First-principles data

| formula | case | functional | remark | result |
|---|---|---|---|---|
| diamond(111) with F on all top C atoms, one apiece | etch step (*C)3CF + F(g) → (*C)2CF2 + *C• (F• breaking the C-C back bond), 0.88 nm² surface cell | rev-vdW-DF2//r²SCAN+rVV10 | not checked against measurements | E_ads before reaction (negative = bound) -0.15 eV |
| CHCHCH* on Si-precovered Ni-terminated δ-Ni2Si(100) (cell axes ordered b < a < c, 15.3 Si per nm²) | surface cell area 1.05 nm² | RPBE//rev-vdW-DF2 | the same calculation in rev-vdW-DF2 missed its lab check on clean surfaces | E_f (vs. CH4(g), H2(g)) 3.96 eV; ΔΔE_ads vs. clean surface (positive = weaker binding) -0.21 eV |